| compound | symmetry | system | functional | remark | result |
|---|---|---|---|---|---|
| Mg10NiRh11P2 | Cm, monoclinic | - | HSE06 | - | electronic DOS in a window of about ±0.4 eV centered on the Fermi energy 0.247 states/eV per atom |
| Nb2Ni3Al | P63/mmc, hexagonal | - | HSE06 | - | electronic DOS in a window of about ±0.4 eV centered on the Fermi energy 0.885 states/eV per atom |
| Rh3Ge2 | P-3m1 | Sn substituting for Ge, 1 in 12 | PBEsol | doubtful | electronic DOS in a window of about ±0.4 eV centered on the Fermi energy 0.318 states/eV per atom |
| LaPdTl | P31m, trigonal | neutral N_i defect, supercell of 27 atoms | r2SCAN-L | - | electronic DOS in a window of about ±0.4 eV centered on the Fermi energy 0.646 states/eV per atom |
| Nb8CuRh7 | C2/m, monoclinic | dopants on mutually distant sites | r2SCAN | - | electronic DOS in a window of about ±0.4 eV centered on the Fermi energy 0.816 states/eV per atom; energy of the pair relative to the two isolated defects 0.022 eV |
| TiNbZn2 | P4/mmm | neutral Ti vacancy, 32-atom cell | r2SCAN | - | electronic DOS in a window of about ±0.4 eV centered on the Fermi energy 0.715 states/eV per atom |
| Nb4VC2N3 | P3m1, trigonal | neutral v_N defect (site 3 of 3), supercell of 40 atoms | r2SCAN+D3(BJ) | - | electronic DOS in a window of about ±0.4 eV centered on the Fermi energy 0.443 states/eV per atom |
| ZrReS4 | C2/m, monoclinic | - | rVV10 | - | electronic DOS in a window of about ±0.4 eV centered on the Fermi energy 0.450 states/eV per atom; GH 20.92 GPa; E_VRH 54.20 GPa; Poisson's ratio (Hill) 0.295 |
| Mn2IrCo2NiGa2 | P-4m2, tetragonal | Cu_Co defect (site 1 of 2), 1/8 substitution | r2SCAN | - | electronic DOS in a window of about ±0.4 eV centered on the Fermi energy 0.404 states/eV per atom; degree of spin polarisation around EF 20.36 %; total spin magnetic moment of the cell 38.1 μB; largest local spin magnetic moment μ_spin 3.516 μB |
| τ4-FeAl3Si2 | Pbcn, orthorhombic | Zn_Fe defect, Zn doping level: 12.5% | N12 | - | electronic DOS in a window of about ±0.4 eV centered on the Fermi energy 0.271 states/eV per atom |
| Ti2HfNb2C5 | R3m, rhombohedral | neutral Nb_Ti defect (site 2 of 2), supercell of 40 atoms | r2SCAN+SOC | - | electronic DOS in a window of about ±0.4 eV centered on the Fermi energy 0.266 states/eV per atom |
| AgCu4In | F-43m, cubic | neutral V_Ag defect, supercell of 24 atoms | HSEsol | - | electronic DOS in a window of about ±0.4 eV centered on the Fermi energy 0.287 states/eV per atom |